Calculated properties

monoclinic ordered In0.25Ga0.25Al0.5P0.5Sb0.5(010) surface [Cm, no. 8] (film 8.3 angstroms in thickness) was studied in HSE06@PBE, where its theoretical band gap equals 1.48 eV.
Within HISS, the (010) surface of BeZnS2 [Cm] (3.6 Å film) is found to have a theoretical band gap of 5.26 eV.
Within HSE, monoclinic Ga3BNAs3(010) surface [Cm, no. 8] (film 9.1 angstroms in thickness) is found to have a theoretical band gap of 1.26 eV.
Within HSEsol, tetragonal ordered Zr0.2Ti0.8(101) surface [I4/m, no. 87] (film 10.5 angstroms in thickness) is found to have a theoretical band gap of 0.00 eV.
Within r²SCAN, a (001) film of ZrWSi (about 8 Å thick (on the ordered crystal's own axes), with Ta for the outermost Zr) is found to have a theoretical band gap of 0.00 eV.
rhombohedral ordered Cd0.8Zn0.2S0.2Te0.8 [R3m, no. 160] was studied in HSE, where its theoretical band gap equals 1.16 eV.
tetragonal Ru5TaSi4(110) surface [P4/mmm, no. 123] (film 4.1 angstroms in thickness) was studied in HSE, where its theoretical band gap equals 0.00 eV.
Within GGA-PBEsol, the (10-10) surface of NbNi2 [P63/mmc] (12.3 Å film) is found to have a theoretical band gap of 0.00 eV.
Within HSE, rhombohedral USrO4(11-20) surface (film 5.8 angstroms in thickness) is found to have a theoretical band gap of 3.32 eV.
Zn2HgO3 [C2/m] was studied in BEEF-vdW, where its theoretical band gap equals 0.24 eV.
Within rMS-RPBEl, orthorhombic Ir5Mn(010) surface [Cmmm, no. 65] (film 22.7 angstroms in thickness) is found to have a theoretical band gap of 0.00 eV.
The (11-20) surface of RbLi2BiCl6 [R-3] (9.9 Å film) was studied in HISS (remark: doubtful: the cell's symmetry or starting geometry may have kept it from a lower structure), where its theoretical band gap equals 4.80 eV.
Within r²SCAN, tetragonal CrTi2Zr2N5 [I4/mmm, no. 139] is found to have a theoretical band gap of 0.00 eV.
trigonal RhKSe2 [P-3m1, no. 164] was studied in GW (G0W0 from PBEsol), where its theoretical band gap equals 1.29 eV.
tetragonal AuAgFr2Cl6(100) surface [I4/mmm, no. 139] (film 7.2 angstroms in thickness) was studied in HSE, where its theoretical band gap equals 2.52 eV.
Within HSE, a film, in (10-10) orientation, of Zr6CO2 (~15 Å thick, indexed on the ordered crystal's axes, outermost O replaced by N) is found to have a theoretical band gap of 0.00 eV.